Computed values

ordered Mg0.4Zn0.6Te [I-4m2], under uniaxial strain of -0.75% in the [110] direction / r2SCAN (remark: without LO-TO splitting) / ω_max(Γ): 305 cm⁻¹
Si2CGe [Fmm2], under uniaxial strain of -2.4% in the [001] direction / MACE-MPA-0 (machine-learned potential) (remark: without LO-TO splitting) / ω_max(Γ): 479 cm⁻¹